Simulation summary

When Ca2B2O5 (calcium pyroborate) (#2) is calculated with DFT (r2SCAN), the calculated energy gap is 5.2 eV.
When PbCd16Ge15N32 (#1) is calculated with r2SCANh, the theoretical density is 6.96 g/cc.